First-principles data

the transition state of the gas-phase reaction RuO4 + SiH(OSiH3)3 → RuO2(OSi(OSiH3)3)(OH) (singlet path; second reactant: a molecular model of a hydride; surface modeled: silica) was studied in ωB97X-D3(BJ), where its r(H–Si) for the bond being broken equals 1.56 Å, its order of the breaking hydrogen-silicon bond from Mayer analysis equals 0.68, its H-O distance (forming bond) equals 1.59 Å, its Mayer bond order of the developing hydrogen–oxygen bond equals 0.17, its Si-O distance (forming bond) equals 2.35 Å and its Mayer bond order of the developing silicon–oxygen bond equals 0.26.
Within ωB97X-D3(BJ), the transition state of the gas-phase addition OsO4 + SiH4 → OsO2(SiH3O)(OH) (singlet path) is found to have a r(H–Si) for the bond being broken of 1.63 Å, an order of the breaking hydrogen-silicon bond from Mayer analysis of 0.62, a H-O distance (forming bond) of 1.44 Å, a Mayer bond order of the developing hydrogen–oxygen bond of 0.26, a Si-O distance (forming bond) of 2.27 Å and a Mayer bond order of the developing silicon–oxygen bond of 0.33.
Within ωB97X-D3(BJ), the reactant complex of the gas-phase reaction Ru(chd)(CO)2 + SiH(OSiH3)3 → RuH(Si(OSiH3)3)(chd)(CO)2 (singlet; second reactant: a molecular model of a hydride; surface modeled: silica; chd: 1,3-cyclohexadiene) is found to have a d(H–Si) for the bond broken by the reaction of 1.46 Å, a Mayer bond order (MBO) of the H–Si bond cleaved during the reaction of 1.00, a separation of the ruthenium and hydrogen atoms between which the reaction forms a bond of 3.44 Å, a Mayer bond order (MBO) of the Ru–H bond created during the reaction of 0.00, a separation of the ruthenium and silicon atoms between which the reaction forms a bond of 3.29 Å and a Mayer bond order (MBO) of the Ru–Si bond created during the reaction of 0.04.